gaseous Mo(acac)3⁻, triplet, anion of: tris(acetylacetonato)molybdenum by ωB97X-D3(BJ) → zero point energy (ZPE) 9.200 eV
elementary step WOCl₄* → WCl₄* + O* on the Si termination of tetragonal WSi₂(112) at 7.2 nm⁻² H precoverage, lateral cell area: 1.24 nm² by harmonic transition-state theory on optB88-vdW//rev-vdW-DF2 (remark: the same calculation in rev-vdW-DF2 missed its lab check on clean surfaces' barriers; the layer rearranges into a higher form than its reference, and a lower one may exist; any barrier to entering the layer is left out; DFT didn't follow the whole path; may be too fast, as any rise to the separated fragments isn't counted) → log₁₀ of the reaction probability per gas-surface collision at 300 °C, without blocking by the layer -2.8
bare Ru(0001), band of the symmetric Ru-O stretch of O bonded to three Ru (one mode per cell) at the reacting site after the step OMe* → O* + CH3* (earlier: OMe is adsorbed alone), 1.0 nm² cell by rev-vdW-DF2 (remark: not checked against measurements; the product may have lower forms) → infrared band strength per cell for out-of-plane polarisation 3.1 km/mol
bare Mo(110) surface, C atom (in C14H20HfO; bonded to 3 C, and to Mo of the surface) of reacted Hf(MeCp)2Me(OMe) (rearranged), surface coverage 0.65 nm⁻² by RPBE ΔSCF on r²SCAN+rVV10 geometries (remark: its lab check passed, but had no case like this; other products may be lower) → BE(C 1s) relative to the Fermi edge with single-line experimental calibration 283.96 eV
amorphous In-Ga-Zn oxide (In:Ga:Zn = 1:3:2), metal with the most spin at an O vacancy holding one H (charge 0; with one electron trapped on metals) by HSE06 on r²SCAN geometries (remark: not checked against measurements; a learned potential made the glass; this method's Ga and In couplings were 30 to 70% too small in two measured radicals; the isotropic part lacks core polarization; such forms are almost never the stable ones) → isotropic ¹¹⁵In hyperfine coupling, mean over 4 sites where that is In 4775 MHz, lowest ¹¹⁵In Fermi contact hyperfine coupling over 4 sites where the metal in question is In 2916 MHz, Fermi-contact term of the ¹¹⁵In hyperfine interaction (highest value among 4 sites where that atom is In) 6759 MHz, 1σ of the isotropic ¹¹⁵In HFC over 4 sites where that metal is In 1571 MHz
H transport along the coincidence interface of Mo(110) with TaN(0001) of WC type, Ta-terminated, near-coincidence 15:14 cell, rotated through 0.4°, TaN layer under 1.4% and -0.7% in-plane strain by DFT-PBEsol (remark: the same calculation in r2SCAN missed its lab check; an idealized interface) → energy penalty for substitutional occupancy by H relative to its most stable state there 2.53 eV, energy of the H interstitial relative to the lowest-energy H configuration there 0.00 eV
hydrogen substituting for a single silicon atom 3.1 Å beneath the nickel-terminated (100) surface of delta-Ni₂Si, b < a < c, H relaxed to the side of the vacancy, includes forming the vacancy by rev-vdW-DF2 (remark: this method missed its lab check on pure metals) → seg. energy (ref. like site at depth 3.5 Å, negative favors this site) 0.29 eV
dissociation of adsorbed Si₂Cl₆ into 2 SiCl₃* on Si-terminated Mo₃Si(110) precovered with 3.0 PF₃ nm⁻², lateral cell area: 1.35 nm² by RPBE//rev-vdW-DF2 (remark: the layer rearranges into a higher form than its reference, and a lower one may exist; only an estimate, as no saddle converged; the reactant is unbound in this method, so this means little) → activation barrier relative to the adsorbed reactant 2.28 eV
amorphous In-Ga-Zn oxide (In:Ga:Zn = 4:1:1), O atom (bonded to 2 In, 1 Ga and 1 Zn; to 1 In, 1 Ga and 1 Zn without the defect; 3.96 Å from the defect) at interstitial H (charge +1; as a hydroxyl; nearest metals Ga at 2.3 Å, Ga at 2.6 Å, In at 2.7 Å, Zn at 3.2 Å and In at 3.2 Å) by DFT (r2SCAN) (remark: not checked against measurements; a learned potential made the glass; without the cell's charged background, about 0.2 eV higher per unit of positive charge; with the core hole its sign may differ) → initial-state oxygen 1s core-electron binding energy minus its mean value in the film without defects -0.24 eV, initial-state O 1s core-level shift (CLS) from the same atom's binding energy in the pristine structure 0.20 eV
Mo2C [Pbcn], Hf migration by the vacancy mechanism, on Mo's site, paired with a vacancy of Mo, axes a < c < b, rich limits set by the pure elements or spontaneous vacancies, ignoring other compounds by PBEsol on r²SCAN geometries (remark: the same calculation in r2SCAN missed its lab check; diffusion in real samples may be far faster) → E_a for diffusion, equilibrium c_v, Mo-rich 5.66 eV, E_a for diffusion, equilibrium c_v, C-rich 5.35 eV
beta-Si₃N₄, point defect Rh_Si, charge -2, spin 3/2, about Cs symmetry, nucleus: N with 2 Si at 1.65 Å and 1 Rh at 2.07 Å, 2.07 Å from the atom with the most spin by r²SCAN on HSE06 geometries → C_Q(¹⁴N) -1.68 MHz, Voronoi atomic spin population ρ 0.148 electrons
4H-SiC, (Mg_Si–As_Si) defect complex, 4H polytype, charge -1, C1 symmetry, local vibrational mode: the highest of 5, mostly of atoms other than the defect's Mg by HSE06 at r²SCAN's lattice (remark: the structure may be metastable in r2SCAN; may lie within the host's longitudinal optical band) → vibrational frequency in the harmonic approximation 977 cm⁻¹